At the PET-OMat-S (machine-learned potential) level, MnCo (P4/mmm) (remark: doubtful: the cell and its end members may not have kept one structure) shows a ΔH_mix from the Fm-3m end members Mn and Co of -9.241 meV/atom.